First-principles data

Calculations on orthorhombic Y5BTe2 in Pbam, no. 55 with r2SCAN+rVV10 yield a formation energy of -0.9 eV per atom.